Computed values

Sr-Mg-Au compound SrMgAu11 [C2/m] by DFT (r2SCAN) -> unscreened free-electron (Drude) plasma energy 5.22 eV, lowest bare plasma energy over all polarisations 4.70 eV, −ε1/ε2 at 633 nm 1.1, solar-weighted absorptance of an optically thick sample 29 %, visible transmittance T_vis at a film thickness of 10 nm 37 %, bandwidth of hyperbolic dispersion 0.00 eV
Ba3Pd2Ga3 [Cmcm] by DFT (r2SCAN) -> unscreened free-electron (Drude) plasma energy 2.86 eV, lowest bare plasma energy over all polarisations 2.03 eV, lowest plasmon energy ħω_pl 9.78 eV, −ε1/ε2 at 633 nm 0.43, solar-weighted absorptance of an optically thick sample 42 %, visible transmittance T_vis at a film thickness of 10 nm 38 %
SrYS2 (strontium yttrium sulfide) [R-3m] by DFT (r2SCAN) -> unscreened free-electron (Drude) plasma energy 4.51 eV, lowest bare plasma energy over all polarisations 3.92 eV, lowest plasmon energy ħω_pl 2.17 eV, optical transparency window width ΔE above the plasmon 1.79 eV, −ε1/ε2 at 633 nm 1.1, solar-weighted absorptance of an optically thick sample 47 %
Zr3C2 (zirconium carbide) [Fddd] by DFT (r2SCAN) -> unscreened free-electron (Drude) plasma energy 2.68 eV, lowest bare plasma energy over all polarisations 2.27 eV, lowest plasmon energy ħω_pl 16.60 eV, solar-weighted absorptance of an optically thick sample 51 %, visible transmittance T_vis at a film thickness of 10 nm 35 %, bandwidth of hyperbolic dispersion 0.00 eV